First-principles data

cubic BeAl2O4 (beryllium aluminum oxide) (space group No. 227), temperature: 300, grain: 20 by r2SCAN => LTC in the direction of easiest heat flow at 300 K from the phonon Boltzmann equation at the r2SCAN level 34.96 W/(m·K), average lattice thermal conductivity κ_L at 300 K without isotope scattering (Boltzmann transport equation, r2SCAN) 35.18 W/(m·K), four-phonon scattering fraction for heat-carrying modes at 300 K from the Boltzmann transport equation with r2SCAN 4.0 %, κ-weighted median phonon MFP (r2SCAN, BTE, 300 K) 48.6 nm, BTE-calculated LTC along the a axis at 300 K using r2SCAN 34.96 W/(m·K), lattice contribution to the thermal conductivity along b at 300 K (Boltzmann transport, r2SCAN meta-GGA) 34.96 W/(m·K); vs measured: BeAl2O4 (Pnma): thermal conductivity 23 W/(m K) (single crystal, undoped)
hexagonal Pt5Ba(11-21) slab (space group No. 191) by r2SCAN => surface formation energy 1.47 J/m^2
orthorhombic BaO3 (space group No. 41) by r2SCAN => static k value 10.3
ScMgSb (space group P4/nmm) by r²SCAN+rVV10 => total magnetic moment per atom 0.00 μ_B/atom
Lu4ZrGe2O12 (space group C2/m) by HSE06 => theoretical energy gap 5.95 eV
Sc2SnS5 (space group C2/m) by HSE06 => theoretical energy gap 1.98 eV
orthorhombic TiGeO4 (space group No. 65) by DD-r²SCANH with spin-orbit coupling => DD-r²SCANH direct–fundamental gap difference E_g,dir − E_g 0.00 eV
rhombohedral ordered Sb2Te2.5Se0.5 (space group No. 166) by HSE06 => theoretical minimum direct band gap 0.38 eV